First-principles data

Formula; Space group; System; Functional; Remark; Result
VCo; P2/m, no. 10; -; DFT-PBEsol; -; "density of states within about 0.4 eV of the Fermi level 0.985 states/eV per atom; highest zone-centre vibration of the computed cell 320.6 cm⁻¹"
Rb4TeHI; I4mm, no. 107; -; DFT-PBEsol; -; theoretical band gap 2.15 eV
In2LuAlS6; R3, no. 146; -; r²SCAN+SOC; -; volume 21.3 Å³ per atom
K2NaPO4; I-4; -; RS-DDH; -; theoretical smallest direct gap 8.177 eV
Ga3AlAs2Sb2; R3m, no. 160; +2% uniaxial strain along [1-100]; MACE-MPA-0 (machine-learned potential); -; volume 27.0 Å³ per atom
InSbO3; R3m, no. 160; -; AM05; -; electron effective mass 0.42 electron masses
Sr2PdGa3; P-6m2; -; hybrid DFT (HSE06); -; formation energy -0.61 eV per atom
Cs2RbTlCl4; I4/mmm, no. 139; +2% uniaxial strain along [001]; PET-OMAD-S (machine-learned potential); without LO-TO splitting; highest zone-center phonon 131 cm⁻¹
BaCaAsBr; R-3m, no. 166; -; DFT (r2SCAN); -; electron effective mass 0.69 electron masses
Mg2AgAlSe4; I-42m; +0.8% biaxial strain in the (001) plane; TPSS; -; "energy relative to the unstrained cell 0.445 meV/atom; mean in-plane stress, positive in tension 0.347 GPa"
WGe; P2_13, no. 198; -; hybrid DFT (HSE06); -; density of states within about 0.2 eV of the Fermi level 0.461 states/eV per atom
LaInF6; R-3, no. 148; -; DFT (r2SCAN); -; formation energy -3.56 eV per atom
Cu3SbS4; P-43m, no. 215; -; SevenNet-l3i5 (machine-learned potential); -; bulk modulus 68 GPa
InGa5Al2P8; R3m; -; DFT (r2SCAN); without LO-TO splitting; highest zone-center phonon 468 cm⁻¹
LiRuF6; P312; -; DFT-PBEsol; -; "shear modulus (Hill average) 15.68 GPa; Young's modulus (Hill average) 39.43 GPa; elastic constant C11 46.66 GPa; elastic constant C12 15.41 GPa; elastic constant C13 14.78 GPa; elastic constant C33 61.76 GPa"
Mg3PCl3; Pm, no. 6; -; BEEF-vdW; -; electron effective mass 0.35 electron masses
Ta4AlGa3B4; Cm, no. 8; -; SCAN; doubtful: it includes the strain energy of another functional's geometry; energy of mixing from TaAlB and TaGaB in the Cmcm structure -4.164 meV/atom
Zr3BC3; P4/mmm, no. 123; -; DFT (r2SCAN); -; formation energy -0.90 eV per atom
FeNi2S4; C2/m, no. 12; -; DFT-PBEsol; doubtful: it relaxed to a cell whose proportions differ from the given one's by over 8%; magnetic moment 0.05 μB per atom
Mn2Pd3Cu; P4/mmm; -; WC; -; magnetic moment 0.00 μB per atom
Al4AsBi3; P-43m, no. 215; -; PBEsol+D3; doubtful: it includes the strain energy of another functional's geometry; formation energy 0.02 eV per atom
WAu2Ag; P4/mmm, no. 123; -; DFT (LDA); -; "density of states within about 0.2 eV of the Fermi level 0.589 states/eV per atom; mean Fermi velocity 5.203 10⁵ m/s"
CsGeTeS2; P1; -; DFT (r2SCAN); -; static dielectric constant 8.2
Al2ZnGeN4; I-4, no. 82; -; hybrid DFT (HSE06); -; theoretical band gap 4.11 eV
TaTiCN; Imm2, no. 44; -; LDA+SOC; -; "density of states within about 0.2 eV of the Fermi level 0.608 states/eV per atom; mean Fermi velocity 2.285 10⁵ m/s"
Co3Ni2; C2/m; -; hybrid DFT (HSE06); doubtful: the cell isn't fully relaxed; "density of states within about 0.2 eV of the Fermi level 0.340 states/eV per atom; spin polarisation near the Fermi level -39.25 %; largest spin moment on one atom 2.243 μB"
Cd4HgSe5; I-4m2, no. 119; -; Stillinger-Weber (force field); -; bulk modulus 53 GPa
YCd2SbO6; R3, no. 146; -; hybrid DFT (HSE06); -; volume 13.1 Å³ per atom
YNiHgGe2; I-4m2, no. 119; -; DFT (r2SCAN); without LO-TO splitting; highest zone-center phonon 272 cm⁻¹
Sr2IrNi2; Immm, no. 71; -; DFT (r2SCAN); -; volume 20.8 Å³ per atom
RbKS; F-43m, no. 216; -; PET-MAD-S 1.6 (machine-learned potential); without LO-TO splitting; highest zone-center phonon 156 cm⁻¹
BaPbS2; R-3m, no. 166; -; AFQMC; -; cohesive energy 4.330 eV/atom